Q: What does r2SCAN+rVV10 give for TiSi2(021) [Cmcm] on Si(110) [Fd-3m] (remark: this method failed a lab check: work of separation)?
A: The ideal work of separation is 2.23 J m-2.

Task: estimate the r2SCAN+rVV10 result for LuMg(100) [Pm-3m] on HfZrO4(001) [P21] [ferroelectric hafnia (100)] (remark: this method failed a lab check: work of separation).
Answer: ideal work of separation 3.35 J m-2